* alpha-Al2O3 (R-3c), interstitial Ru, charge -1, spin 1/2, about C1 symmetry, nucleus: Ru with 4 O at 2.01 to 2.52 Å and 3 Al at 2.19 to 2.28 Å, part of the defect and with the most spin: hybrid DFT (HSE06) (remark: transition-metal guests' couplings missed their lab check; this charge is never the stable one; the orbital term is left out, and may be large) principal ¹⁰¹Ru hyperfine value (smallest in size) -56.3 MHz, principal ¹⁰¹Ru hyperfine value (middle in size) -108 MHz, principal ¹⁰¹Ru hyperfine value (largest in size) -150 MHz, core-polarization part of the isotropic ¹⁰¹Ru hyperfine coupling 15.1 MHz